DFT results

At the transition-state theory on optB88-vdW//r²SCAN+rVV10 level, benzotriazole adsorbed on methylated amorphous SiO2 (a model of SiOCH), with 2.8 Si-CH3 and 1.4 OH per nm² (1.45 nm² cell) (remark: not checked against measurements; one patch of a glass that a learned potential made; the slab may have a lower form) shows an Arrhenius parameter Ea of molecular desorption at 250 °C of 0.95 eV, a log10 of the first-order rate constant for molecular desorption in s⁻¹ at 150 °C of 6.3, a log10 of the first-order rate constant for molecular desorption in s⁻¹ at 250 °C of 8.5, a log10 of the first-order rate constant for molecular desorption in s⁻¹ at 350 °C of 10.0 and a log10 of the first-order rate constant for molecular desorption in s⁻¹ at 450 °C of 11.0.
According to transition-state theory on optB88-vdW//r²SCAN+rVV10, bis(acetylacetonato)dioxomolybdenum adsorbed on β-phase Si3N4(0001) covered by 6.0 OH and 6.0 NH per nm² (1.50 nm² cell) (remark: not checked against measurements; the slab has a lower form) has an Arrhenius parameter Ea of molecular desorption at 250 °C of 1.46 eV, a log10 of the first-order rate constant for molecular desorption in s⁻¹ at 150 °C of 2.1, a log10 of the first-order rate constant for molecular desorption in s⁻¹ at 250 °C of 5.5, a log10 of the first-order rate constant for molecular desorption in s⁻¹ at 350 °C of 7.7 and a log10 of the first-order rate constant for molecular desorption in s⁻¹ at 450 °C of 9.3.